First-principles data

According to GGA-PBEsol, RbScC2S5O (P1) (remark: doubtful: the cell and its end members may not have kept one structure) has a mixing energy relative to RbScC2O6 and RbScC2S6 in the R-3 structure of 6.653 meV/atom.